First-principles data

According to hybrid DFT (HSE06), C incorporated on the La sublattice in A-type lanthanum oxide (spin-polarized, total moment 1 μB at charge state -4 and 0 μB at charge state -5) (remark: the same atoms are lower as another defect; an unsure charge correction) has a total mass-weighted distortion ΔQ (-4/-5) of 4.78 amu^½ Å and a peak atomic displacement for the -4/-5 charge-state pair of 0.48 Å.
According to r2SCAN+rVV10, a C atom (in C8H26HfN4; bonded to 3 H and N; one of 8 alike) of reacted Hf(NMe2)4 (turned into C8H26HfN4 (with H2 from the slab, on O)) on (010)-oriented β-Ga₂O₃ with a hydroxylated surface (terminal OH: 5.8 × 10¹⁴ cm⁻², bridging OH: 5.8 × 10¹⁴ cm⁻²) (at a coverage of 0.73/nm²) (remark: other products may be lower) has a shortest C–H bond of 1.09 Å, a C-H bond length (max) of 1.10 Å, a d_C-N of 1.45 Å and a height above the topmost non-hydrogen atom of the adsorbate-free surface of 2.6 Å.
According to RPBE, B diffusion along the coincidence interface of Ru(0001) with β-Si3N4(0001) (commensurate 25:3 interface supercell, rotated 30°, Si₃N₄ strained 2.6%/2.6%) (remark: the same calculation in r2SCAN missed its lab check; an idealized interface) has a diffusion barrier of interstitial B along [21̄1̄0] of 1.82 eV and a diffusion barrier of interstitial B along [011̄0] of 1.82 eV.
At the r2SCAN+rVV10 level, the reaction Hf-O + HCl → Hf-Cl + H-O of one molecule with one Hf-O bond in amorphous Hf2Si2O5N2 (at one 2.22 Å bond picked as typical, with the attacked Hf bonded to 4 O and 2 N, and the leaving O to 1 Si and 2 Hf at angles of 93° and 135° to the bond) (remark: a learned potential made the glass) shows a calculated E_g(Γ) before the molecule arrives of 3.23 eV.
According to r2SCAN with a full core hole, an O atom (neighbours Ga at 1.90 Å (which has 4 O), Ga at 1.98 Å (4 O), Ga at 2.01 Å (4 O); 1.87 Å from the defect) at an O vacancy (charge +2; the missing O was bonded to 3 Ga; nearest metals Ga at 1.8 Å, Ga at 1.9 Å, Ga at 3.3 Å, Ga at 3.5 Å and Ga at 3.6 Å) in amorphous ternary oxide containing indium and gallium in a mole ratio of 1 to 5 (broadening of 1 eV, energy axis shifted so the ZnO peak matches experiment) (remark: not checked against measurements; a learned potential made the glass; includes a lasting rearrangement of the glass) has an O K-edge XANES peak height (absolute cross section, peak 1 of 4) of 2.12 Mb, a maximum cross-section σ_max of O K-edge absorption peak 2 of 4 of 0.60 Mb, an O K-edge XAS peak height (absolute cross section, 3rd of 4 peaks) of 0.59 Mb and an O K-edge absorption cross section at the 4th of 4 peaks of 0.50 Mb.
At the harmonic transition-state theory on rev-vdW-DF2 level, WCl₆* → WCl₅* + Cl* on I-precovered, Si-terminated tetragonal WSi₂(112) (4.8 I/nm²) (cell cross-section 1.24 nm^2) (remark: this method missed its lab check on clean surfaces' barriers; the saddle has no imaginary mode on a rigid slab; the layer rearranges into a higher form than its reference, and a lower one may exist; may be too fast, as any rise to the separated fragments isn't counted) shows a log10 of the probability of reaction per impinging gas molecule at 300 °C, provided the layer does not block it of -2.4.
According to optB88-vdW//rev-vdW-DF2, NH₂NH on Ru(101̄5) with 8.9 preadsorbed O atoms per nm² (cell cross-section 1.35 nm^2) (remark: the same calculation in rev-vdW-DF2 missed its lab check on clean surfaces; the layer rearranges into a higher form than its reference, and a lower one may exist; the search may have missed a lower arrangement of the layer) has a ΔE_form (ref. NH₃(g) and H₂(g)) of 0.44 eV and a change in E_ads with respect to the pristine surface (positive = less strongly bound) of 0.47 eV.
At the r2SCAN molecular dynamics level, the recoil ejection of SiCl from the surface of α-cristobalite SiO₂(101) with 4.9 ≡Si–OH per nm² and 0.6 added HCl per nm² (SiCl with 3 Si-O bonds to the surface given a translational kick straight out along the normal, its Si starting 3.51 Å under the highest atom, in a 1.63 nm² cell at 0 K) (remark: not checked against measurements) shows an estimated residual outward kinetic energy of SiCl after escape, for a recoil energy of 43.84 eV of 20.36 eV and an estimated residual outward kinetic energy of SiCl after escape, for a recoil energy of 54.58 eV of 34.22 eV.
At the HSE06 ΔSCF on r2SCAN geometries level, a Zn atom (neighbours O at 1.90, 1.92 and 1.96 Å; nearest metal Zn at 2.91 Å; 2.24 Å from the defect) at an O vacancy (charge +2; the missing O was bonded to 2 In and 2 Zn; nearest metals In at 2.2 Å, Zn at 2.2 Å, In at 2.3 Å, Zn at 2.8 Å and Zn at 3.4 Å) in amorphous ternary oxide containing indium and zinc in a mole ratio of 1 to 2 (remark: not checked against measurements; a learned potential made the glass; without the cell's charged background, about 0.2 eV higher per unit of positive charge) shows a ΔBE(Zn 2p) relative to the Zn mean in the defect-free film of 0.85 eV.
According to r2SCAN+rVV10, the reaction SiH3CH3(g) → SiH2CH3* + H* (dissociative adsorption; SiH2CH3 goes to the C atom and H to the Si atom) at two bonded surface atoms (bare Si and bare C) on otherwise H-covered 4H-SiC(11-20) (1.07 nm² cell) (remark: this method missed its lab check on barriers) has an activation energy E_a measured from the adsorbed state of 0.26 eV, a TS energy relative to isolated reactants of -0.34 eV, an activation barrier for the reverse reaction of 2.39 eV and an overall activation energy (maximum energy increase from any state to any later state) of 0.26 eV.
At the r2SCAN+rVV10//rev-vdW-DF2 level, bond scission Si₂H₆* → SiH₃SiH₂* + H* on Ni/Si-terminated NiSi(111) bearing 1.9 coadsorbed dimethylaminopropoxide (dmap) per nm² (1.54 nm² cell, dmap: 1-dimethylamino-2-propoxide) (remark: the same calculation in rev-vdW-DF2 missed its lab check on clean surfaces' barriers; the layer rearranges into a lower form than its reference; the layer has a lower arrangement that the search missed; the surface itself rearranges) shows an E_a,rev (from separately adsorbed products) of 1.18 eV.
At the DD-r2SCAN + one-dimensional multiphonon theory with HSE06 coupling level, the complex formed by a substitutional Ge dopant and a Si self-interstitial in silicon-I (overall spin moment 1 μB when the defect charge is +1, 0 μB when it is 0, metastable arrangement when it is +1) (remark: it has rearranged away from the named sites; one charge is never the lowest (negative U); one vibration describes it poorly; from an extrapolated curve; such values missed their lab check badly, and real capture can be far faster) shows a σ_p(T = 300 K) for direct multiphonon capture of a hole at a defect of charge 0 of 3.9e-14 cm².
According to rev-vdW-DF2, the step ZrCl₄* + H* -> ZrCl₃* + HCl* over Al-terminated D0₂₃ ZrAl₃(110) (remark: this method missed its lab check) has an activation energy relative to the separately adsorbed reactants of 2.47 eV.
At the HSE06 on r2SCAN geometries level, the metal atom (of those within 4 Å) whose 1s level changes most at an O vacancy (charge +2) in In-Ga-Zn oxide (amorphous, 1:1:2 metal atomic ratio) (remark: such values missed their lab check; a learned potential made the glass; some sites include a lasting rearrangement of the glass) shows a mean absolute ⁶⁷Zn quadrupolar coupling constant C_Q over 22 sites where that atom is Zn of 49.0 MHz, a minimum absolute nuclear quadrupole coupling constant C_Q of zinc-67 among 22 sites where that atom is zinc of 16.0 MHz, a 22-site maximum of the magnitude of C_Q = eQV_zz/h for Zn-67 where the atom in question is Zn of 61.9 MHz, a variability (1 SD) in the magnitude of the ⁶⁷Zn QCC (C_Q) across 22 Zn-occupied sites of 10.6 MHz, a ⟨abs(C_Q)⟩ of ⁶⁷Zn over 18 sites bonded to 3 O of 53.0 MHz and a ⟨abs(C_Q)⟩ of ⁶⁷Zn over 3 sites bonded to 4 O of 35.7 MHz.
At the PBEsol with a finer k-mesh on r2SCAN+rVV10 geometries level, the short-circuited W(110)/Pca2_1-HfO₂(001)/W(110) heterostructure (8 cation planes thick, bcc W strained to fit the film, abrupt single-domain model, polarization counted from cubic fluorite, with 1/2 O added and 1/2 H added for each outermost cation at its top interface, polarized away from the top interface) (remark: not checked against measurements; includes any change in the interface's reconstruction) shows an energy of OH addition to the stoichiometric interface with respect to O₂ and H₂ at 0 K, uncorrected of -4.41 eV per OH added.
At the DFT (PBEsol) level, gallium antimonide (GaSb) (F4̄3m) (under uniaxial compression along [110], all other stress components relaxed) shows a compressive Cauchy stress at a compressive strain of 0.8% of 0.67 GPa, a compressive Cauchy stress at a compressive strain of 2% of 1.73 GPa, a compressive Cauchy stress at a compressive strain of 4% of 3.60 GPa, a compressive Cauchy stress at a compressive strain of 6% of 5.58 GPa, a compressive Cauchy stress at a compressive strain of 8% of 7.70 GPa and a compressive Cauchy stress at a compressive strain of 10% of 9.94 GPa.
According to G0W0@ωB97X-D3(BJ)//ωB97X-D3(BJ), gaseous TaF (name: tantalum monofluoride) (remark: not checked against measurements) has a binding energy of the occupied level numbered 1 from the HOMO, degenerate sets counted once of 7.2 eV, a binding energy of the occupied level numbered 2 from the HOMO, degenerate sets counted once of 7.8 eV, a binding energy of the occupied level numbered 3 from the HOMO, degenerate sets counted once of 8.5 eV, a binding energy of the occupied level numbered 4 from the HOMO, degenerate sets counted once of 16.0 eV, a binding energy of the occupied level numbered 5 from the HOMO, degenerate sets counted once of 16.8 eV and a binding energy of the occupied level numbered 6 from the HOMO, degenerate sets counted once of 36.5 eV.
At the DFT (r2SCAN) level, an ordered alloy with aluminum at a site fraction x = 1/16 on the copper sublattice of copper (Cu) (Fm3̄m) (charge-neutral Cu₁₅Al supercell (Im-3m) under uniaxial tensile stress along [110]) shows a true tensile stress at 1% strain of 1.41 GPa, a true tensile stress at 2.5% strain of 3.03 GPa, a true tensile stress at 5% strain of 4.69 GPa, a true tensile stress at 6.2% strain of 4.95 GPa, a true tensile stress at 6.9% strain of 4.97 GPa and a true tensile stress at 7.5% strain of 4.94 GPa.
According to HSE06 on r2SCAN geometries, an O atom (bonded to 2 In and 1 Ga; 2.05 Å from the defect) at interstitial H (charge -1; as a hydroxyl; nearest metals Zn at 2.4 Å, Zn at 2.4 Å, Ga at 2.8 Å, In at 2.9 Å and Ga at 3.0 Å) in In-Ga-Zn oxide (amorphous, 2:1:1 metal atomic ratio) (remark: such values missed their lab check; a learned potential made the glass; it may ionize in a larger cell; metals trap two of the electrons, and in HSE06 such forms are almost never as stable as charge +1) has a NQCC C_Q for ¹⁷O of 3.88 MHz.
At the PBEsol ΔSCF on r2SCAN+rVV10 geometries level, a C atom (in C5HF6O2; bonded to H and 2 C) of reacted hexafluoroacetylacetone (enol) (split into C5HF6O2 (on Hf) and H (on O)) on hydroxylated monoclinic HfO2(001), with 7.6 bridging OH per nm² (coverage 0.95 per nm²) (remark: not checked against measurements; other products may be lower) shows a C 1s binding energy minus that of C attached to H and 2 C in gas-phase hexafluoroacetylacetone of -1.98 eV.
According to LAK on r2SCAN geometries, MgZnO₂:Nb (space group Pmc2₁) with Nb substituting 6.25% of Mg, [Nb_Mg] = 1.3×10²¹ cm⁻³ (non-SOC calculation, ordered alloy host at its undoped r2SCAN lattice constants, periodic neutral impurity array) (remark: not checked against measurements) has a Nb contribution to the conduction band minimum of 2.4 % and a minority-spin CBM minus majority-spin CBM of 0.049 eV.
At the r2SCAN+rVV10 level, Al₀.₇₅Sc₀.₂₅N:Ca,Zr (8.33 and 8.33 cat%, respectively), layered hexagonal structure with the layers fixed flat (no applied stress, one SQS realization with cell contents Al₂₈Sc₁₂Zr₄Ca₄N₄₈) shows a CN_eff(Al) of 4.3, a d_mean(Al), bond length of 1.981 Å, a CN_eff(Zr) of 4.7, a d_mean(Zr), bond length of 2.112 Å, a CN_eff(Sc) of 4.8 and a d_mean(Sc), bond length of 2.125 Å.
At the DFT (r2SCAN) level, a pair of substitutional copper (replacing molybdenum) and interstitial hydrogen atoms in molybdenum (Mo) (Im3̄m) (cell with 108 lattice sites, defect–defect distance 2.79 Å, 2 bridging host atoms, H 4-fold coordinated to Mo) (remark: not checked against measurements) shows an E_bind (> 0 attractive, < 0 repulsive) of 0.147 eV.
At the G0W0@ωB97X-D3(BJ)//ωB97X-D3(BJ) level, gaseous Si(nBu)Cl3 (name: butyltrichlorosilane) shows a binding energy of the occupied level numbered 13 from the HOMO, degenerate sets counted once of 16.6 eV, a binding energy of the occupied level numbered 14 from the HOMO, degenerate sets counted once of 17.5 eV and a binding energy of the occupied level numbered 15 from the HOMO, degenerate sets counted once of 19.8 eV.
At the r2SCAN+rVV10 level, the etch step (*Ge)2(*SiH)Ge• + CCl4(g) → (*Ge)2(*SiH)GeCl + CCl3(g) (the dangling bond taking Cl from CCl4) on (100)-oriented Si₀.₅Ge₀.₅ with a 2×1 surface whose dimer atoms each carry one H (supercell cross-section 1.22 nm²) (remark: one random arrangement of the alloy) shows a final-state length of the newly formed Ge–Cl bond of 2.19 Å.
According to hybrid DFT (HSE06), the complex formed by La incorporated on the Zr sublattice and Y incorporated on the Zr sublattice in zircon-type ZrSiO₄ (lowest-energy configuration for each charge state) (remark: the supercell may bias an open shell's anisotropy; not checked against measurements) has a linear strain dependence of the formation energy under in-plane biaxial tension on (001), defect charge +1, Fermi level pinned at the valence band edge of -424 meV/%, a strain derivative of the defect formation energy for uniaxial stress along [100] (tensile strain positive), charge state +1, E_F at the VBM, minimum over defect orientations of -223 meV/% and a max. dE_f/dε over orientations (uniaxial stress ∥ [100], tensile ε > 0, q = +1, E_F = E_VBM) of -182 meV/%.
At the harmonic transition-state theory on optB88-vdW//rev-vdW-DF2 level, decomposition of surface-bound BH₂OC(CH₃)(CHC(CH₃)(O)) to adsorbed acetylacetonate and adsorbed BH₂ on rhodium (100) (acac: acetylacetonate) (remark: the same calculation in rev-vdW-DF2 missed its lab check on barriers; a lower, chelated state may have been missed; further bonds break past the saddle) shows a base-10 logarithm of the forward reaction rate constant in s⁻¹ at 200 °C of 4.4, a base-10 logarithm of the forward reaction rate constant in s⁻¹ at 300 °C of 5.9 and a base-10 logarithm of the forward reaction rate constant in s⁻¹ at 400 °C of 7.0.
At the ωB97M-V/SMD//B3LYP-D4 with no outer waters level, [Ce(C₂H₃O₂)(OH)(H₂O)₆]²⁺ dissolved in water (tricapped trigonal prismatic, singlet, ligand bound by 2 carboxyl O; ligand, in any protonation state: acetate) shows a min. WBI, Ce–O(ligand carboxyl) of 0.44, a highest WBI among the bonds from Ce to the ligand's carboxyl O atoms of 0.47, a Ce–OH Wiberg bond index of 1.32, a lowest Wiberg index between cerium and an aqua ligand of 0.32 and a largest Wiberg index between cerium and any aqua ligand of 0.36.
According to hybrid DFT (HSE06), Si incorporated on the Pb sublattice in antiferroelectric lead zirconate (Wyckoff site 4g, coordinated by 4 O atoms, average bond length 2.50 Å, chemical potentials set to those of the pure elements) (remark: a lower state may be missing; not checked against measurements) has a formation energy with the Fermi level at midgap of -2.29 eV, a stable charge state q at midgap E_F of 2 e, an energy of formation for net charge +2 with the electron chemical potential at the VBM of -6.22 eV, an energy of formation for net charge 0 with the electron chemical potential at the VBM of -0.39 eV and an energy of formation for net charge -2 with the electron chemical potential at the VBM of 7.20 eV.
At the harmonic transition-state theory on rev-vdW-DF2 level, the dissociation of adsorbed SiHCl₃ into adsorbed SiHCl₂ and Cl on PF₃-precovered Co/Si-terminated CoSi(100) (4.3 PF₃/nm²) (cell cross-section 1.17 nm^2) (remark: this method missed its lab check on clean surfaces' barriers; the saddle has no imaginary mode on a rigid slab; an earlier saddle may be higher) shows a common logarithm of the rate constant of the back reaction in s⁻¹ per site, at 300 °C and unit coverages of -3.6 and a log10 of the probability of reaction per impinging gas molecule at 300 °C, provided the layer does not block it of -11.8.
At the PBE0-D3(BJ) on r2SCAN+rVV10 geometries level, the reaction Si-C + CH3OH → Si-OCH3 + H-C of one molecule with one Si-C bond in amorphous SiOCN with 11% H (modelled as Si40O40N18C10H14) (at one 1.86 Å bond picked as typical, with the attacked Si bonded to 2 O, 1 N and 1 C, and the leaving C to 2 H and 2 Si at angles of 109°, 110° and 112° to the bond) (remark: barely checked against measurements; the glass is a bond-switching model; probably about 0.2 eV too low, to judge by coupled cluster on molecules) shows a TS energy (relative to the isolated molecule and bare glass) of 2.36 eV and an E_a (from the molecule's lowest state next to the bond) of 3.15 eV.
At the PBEsol on r2SCAN geometries level, an interstitial Sn atom in Ta₅N₆ (tantalum nitride) (P6₃/mcm) (remark: not checked against measurements; it pushes an atom of Ta off its site) shows a solution energy of Sn relative to bulk Sn of 5.78 eV.